Simulation summary

A F interstitial defect in α-Al2O3 (charge +1) was studied in DFT-PBEsol, where its on-site force constant of F along the softest direction equals 4.8 eV/Å², its on-site force constant of F along the intermediate principal axis equals 10.5 eV/Å² and its on-site force constant of F along the stiffest direction equals 18.5 eV/Å².